Simulation summary

Q: What does r2SCAN+rVV10 give for a Re dopant on a Ni site in fluorite-type NiSi2 (1 out of 8)?
A: The density of electronic states g(E) within roughly 0.4 eV on either side of the Fermi level is 0.239 states/eV per atom.

Q: What does HSE06 hybrid DFT give for a neutral W vacancy in NbWIr2 (Pmmm) (32-atom cell)?
A: The density of electronic states g(E) within roughly 0.4 eV on either side of the Fermi level is 0.574 states/eV per atom.

Q: What does DFT (PBEsol) give for Pb substituting for Nb in C15 NbCo2 (Fd-3m) (1 in 8)?
A: The density of electronic states g(E) within roughly 0.4 eV on either side of the Fermi level is 1.458 states/eV per atom.

Task: estimate the TM result for Hf substituting for Ti in TiV (P4/nmm) (1 in 16).
Answer: density of electronic states g(E) within roughly 0.4 eV on either side of the Fermi level 1.548 states/eV per atom

Q: What does HSE06 hybrid DFT give for BaPt2Ga2 (P4/nmm)?
A: The density of electronic states g(E) within roughly 0.4 eV on either side of the Fermi level is 0.434 states/eV per atom.

Task: estimate the rVV10 result for WHfS4 (tungsten hafnium sulfide) (C2/m).
Answer: density of electronic states g(E) within roughly 0.4 eV on either side of the Fermi level 0.523 states/eV per atom, modulus of rigidity (Hill average) 29.17 GPa, modulus of elasticity (Hill average) 71.97 GPa, highest Γ-point phonon frequency of the simulation cell 350.3 cm-1 and VRH Poisson's ratio 0.234

Task: estimate the DFT-LDA result for an In dopant on an Al site in V3Al intermetallic (Pm-3n) (12.5% In-doped).
Answer: density of electronic states g(E) within roughly 0.4 eV on either side of the Fermi level 1.465 states/eV per atom

Q: What does DFT (PBEsol) give for Nb4Mo8IrRh3 intermetallic (Cm)?
A: The density of electronic states g(E) within roughly 0.4 eV on either side of the Fermi level is 1.089 states/eV per atom, the highest Γ-point phonon frequency of the simulation cell is 301.2 cm-1 and the ΔH_mix relative to NbMo2Ir (Ama2) and NbMo2Rh (Ama2) is -0.615 meV per atom.

Task: estimate the r2SCAN meta-GGA result for a neutral In vacancy defect (site 2 of 2) in In2AlSb3 (indium aluminum antimonide) (Pmmn) (24-atom supercell).
Answer: density of electronic states g(E) within roughly 0.4 eV on either side of the Fermi level 0.370 states/eV per atom

Q: What does DFT (PBEsol) give for a neutral Pt antisite on the Ir site in Ir2RhPt intermetallic (P4/mmm) (32-atom supercell)?
A: The density of electronic states g(E) within roughly 0.4 eV on either side of the Fermi level is 1.287 states/eV per atom.

Task: estimate the OFR2 result for a neutral Mo vacancy defect (site 1 of 2) in TaNbMo2S8 (tantalum niobium molybdenum sulfide) (Pmm2) (24-atom supercell).
Answer: density of electronic states g(E) within roughly 0.4 eV on either side of the Fermi level 0.705 states/eV per atom

Q: What does r2SCAN meta-GGA give for V12CuGe3 (vanadium copper germanide) (Pmmm)?
A: The density of electronic states g(E) within roughly 0.4 eV on either side of the Fermi level is 1.214 states/eV per atom.

Q: What does SOGGA give for Cr2Hf2C3 (chromium hafnium carbide) (R3m)?
A: The density of electronic states g(E) within roughly 0.4 eV on either side of the Fermi level is 0.530 states/eV per atom and the largest on-site spin moment is 0.000 Bohr magnetons.

Q: What does DFT (PBEsol) give for LaPtAlO6 (lanthanum platinum aluminum oxide) (P312)?
A: The density of electronic states g(E) within roughly 0.4 eV on either side of the Fermi level is 0.652 states/eV per atom.

Q: What does HSE06 hybrid DFT give for an Al dopant on a Si site in Zr2Ti2GeSi (P4mm) (1 out of 4)?
A: The density of electronic states g(E) within roughly 0.4 eV on either side of the Fermi level is 0.662 states/eV per atom.

Q: What does r2SCAN meta-GGA give for Sc3Cu4Sn2 (P31m)?
A: The density of electronic states g(E) within roughly 0.4 eV on either side of the Fermi level is 0.543 states/eV per atom.